Computed values

Ba₃B₆O₁₁F₂ in P2₁ | r2SCAN | electronic permittivity 2.75 | ionic permittivity 5.89 | refractive index 1.66 | birefringence 0.048 | reflectance below the gap 0.061 | electronic polarisability 23.4 Å³ per formula unit
In2GaVO6 in R3, at 600 K | r2SCAN+U | median free path (heat carriers) 16 nm | median speed (heat carriers) 3.2 km/s | median lifetime (heat carriers) 4.6 ps